gaseous Si(vinyl)Cl3 (name: trichloro(vinyl)silane) was studied in ωB97M-V//ωB97X-D3(BJ) (remark: not checked against measurements), where its vertical IE equals 10.78 eV, its IP_ad equals 10.10 eV, its EA (adiabatic) equals 0.31 eV and its VDE (anion) equals 2.44 eV.
Within r²SCAN+rVV10, the etch step *RuF3 + *F → RuF4(g) (the Ru is an adatom, and takes F from the terrace) on F-covered Ru(0001) (4.0 F atoms per nm² on the terrace) (1.01 nm² surface cell) (remark: not checked against measurements; a higher saddle may lie on the way; a structure isn't fully relaxed) is found to have a barrier height of 0.63 eV and a reverse barrier height referenced to the adsorbed products of 0.15 eV.
Within DFT-LDA, rutile TiO2 with 1 Ba for Ti and 2 Ta for Ti in 16 formula units (lowest arrangement found, stress-free, space group P1, the ideal rutile cell's axes a ≤ b) (remark: not checked against measurements; the rutile cell is partly reconstructed; the rutile cell can't hold a distortion that may lower it; undoped rutile TiO2 comes out much too soft; includes local shifts around the defects) is found to have an average polar displacement of Ti along a of 0.079 Å, a mean polar off-centring of titanium along the b axis of 0.054 Å and a c component of the average Ti polar displacement of 0.030 Å.
The reaction [C2H3O2]* + TiCl4 → Cl* + [C2H3O2]TiCl3* at a full inhibitor layer of acetic acid (bound by AcOH + OH* → C2H3O2* + H2O; 4.1 per nm²), less one molecule per cell, on amorphous TiO2 with 4.1 OH per nm² (1.46 nm² cell, gas at 10 Pa) was studied in transition-state theory on rev-vdW-DF2//r²SCAN+rVV10 (remark: not checked against measurements; one patch of a glass that a learned potential made; the product can fall back, so it assumes a further step that takes 1 s; with estimated vibrations), where its log10(r_net / s⁻¹) per site at 150 °C, competing reactions neglected equals -6.2, its log10(r_net / s⁻¹) per site at 250 °C, competing reactions neglected equals -7.4 and its log10(r_net / s⁻¹) per site at 350 °C, competing reactions neglected equals -8.4.
Within rev-vdW-DF2, W substituting for one Pt atom at a depth of 2.3 Å in Pt(111) is found to have a vertical offset of W above the highest atoms of the clean substrate of -2.22 Å, a shift of W from its lattice site of 0.08 Å, a nearest-neighbor W–Pt distance of 2.71 Å, a net Bader charge of W of 1.40 e and a maximum atomic displacement d_max in the host of 0.07 Å.
F occupying one O site in a stack of orthorhombic-phase Hf₀.₅Zr₀.₅O₂ between (111)-oriented TiN electrodes (8.6 Å from the surface atomic plane of the electrode at interface 2, on an orthorhombic Hf₀.₅Zr₀.₅O₂ site coordinated to 2 Hf and 1 Zr, areal concentration 6.3×10¹³ cm⁻²) was studied in LAK (remark: one site in one model), where its number of electrons transferred from the defect to the electrode (Bader) equals -0.01 and its net atomic charge of F from Bader analysis equals -0.83 e.
A Ga atom (bonded to 4 O; 3.91 Å from the defect) at interstitial H (charge +1; as a hydroxyl; nearest metals In at 2.6 Å, In at 2.6 Å, Ga at 2.8 Å, Zn at 3.1 Å and In at 3.1 Å) in reduced-density amorphous InGaZnO₄ (ρ = 5.53 g cm⁻³) was studied in HSE06 on r²SCAN geometries (remark: such values missed their lab check; a learned potential made the glass; includes a lasting rearrangement of the glass), where its C_Q(⁷¹Ga) equals -15.0 MHz.
Within ωB97X-D3(BJ), gaseous Nb(NtBu)⁺ (triplet, cation of: (tert-butylimido)niobium) is found to have a Hirshfeld charge of the niobium atom of 1.03 e, a Hirshfeld charge on the NtBu ligand of -0.03 e, an unpaired spin population on niobium from Hirshfeld analysis of 2.13 and a Hirshfeld ρ_spin(NtBu) of -0.13.
Within r²SCAN+rVV10 on rev-vdW-DF2 geometries, an ordered monolayer of the sulfonic acid C8H18O3S (R-SO3H → RSO3* + H*, R = octyl, H* on a surface anion) on bare monoclinic HfO2(-111) (remark: not checked against measurements; a small difference, which magnifies errors) is found to have a ΔE_rxn per additional molecule for a coverage change from 2.29 to 4.58 nm⁻² (exothermic if negative) of -2.3 eV.
vapor-phase As(NH₂)₂ splitting into neutral As(NH₂) and NH₂ fragments was studied in r²SCAN-D4//ωB97X-D3(BJ) (remark: not checked against measurements; a ground state's spin is unsure), where its BDE at 0 K equals 2.71 eV.
Within LAK + Boltzmann transport with a constant mean free path, Ti2Be17 (space group R-3m) (r2SCAN structure) (remark: the same calculation in r2SCAN missed its lab check) is found to have an apparent carrier concentration from the magnitude of the mean Hall coefficient at 295 K of 1.98 ×10²² cm⁻³ and a Hall mobility per nm of mean free path at 295 K of 1.79 cm2/V·s.
the dissociation of SiF(NH₂)₂⁻ into Si(NH₂)₂ and F⁻ in the gas phase was studied in ωB97M-V//ωB97X-D3(BJ) (remark: not checked against measurements), where its energy of dissociation at 0 K equals 2.29 eV.